optB88-vdW predicts that Cd substituting for Mn in MnAuSe4 (P2/m) (25% Cd) has a density of states within about 0.4 eV of the Fermi level of 0.421 states/eV per atom, a spin polarisation near the Fermi level of -33.82 %, a net spin moment of the cell of 6.566 μB and a largest spin moment on one atom of 2.319 μB.
DFT (LDA) gives a Pb-on-Al substitution (next to 1 In and 3 Se) in InGa₂AlSe₄ (P3m1) (site fraction 1/6) a computed widest gap near the Fermi level of 0.303 eV and a computed gap between filled and empty levels of 0.000 eV.
DFT-HSE06 predicts that the (11-20) face of copper diselenide (P6₃/mmc) (film thickness 9.5 Å) (remark: doubtful: it includes the strain energy of another functional's geometry) has a surface energy of 0.3 J/m2.
BLYP predicts that a Ta-on-Pt substitution in Pt₂B (P6₃/mmc) (site fraction 1/16) (remark: doubtful: it includes the strain energy of another functional's geometry) has a substitution energy of -0.6 eV.
HSE12 gives the (100) face of LaRu₂GeSi (I4mm) (film thickness 6.3 Å) (remark: doubtful: it includes the strain energy of another functional's geometry) a surface energy of 2.2 J/m2.
DFT-r2SCAN predicts that MgAuSb (F-43m) has a lattice constant a of 6.479 Å, a density of 8.376 g/cm³, a mean distance to the nearest neighbour of 2.806 Å and a shortest distance between two atoms of 2.806 Å.
vdW-DF-cx gives TiW₇ (Im-3m) a density of states within about 0.4 eV of the Fermi level of 0.450 states/eV per atom.
SG4 gives the (010) surface of Ba2IrO3 (Immm) (4.0 Å film) (remark: doubtful: it includes the strain energy of another functional's geometry) a surface energy of 0.7 J/m2.
DFT-PBEsol predicts that a Te-on-Se substitution in Ag₄TiSe₄ (I-4) (site fraction 1/20) has a computed widest gap near the Fermi level of 0.965 eV and a computed gap between filled and empty levels of 0.965 eV.
DFT (LDA) predicts that a Rb-on-Sr substitution in strontium dialuminate (C2/c) (site fraction 1/4) (remark: doubtful: it includes the strain energy of another functional's geometry) has a substitution energy of 5.6 eV.
DFT (LDA) predicts that the (010) surface of Ge3Se2Te (P21/m) (4.0 Å film) has an ionization energy of 5.2 eV.
DFT-HSE06 gives neutral interstitial Sn in YInSnBr₆ (P312) (periodic cell with 27 atoms) a largest shift of a host atom of 2.495 Å.